{"compound": "Ti2VC2Si", "space_group": "P63mc, no. 186", "method": "DFT (PBEsol)", "bulk modulus [GPa]": 212}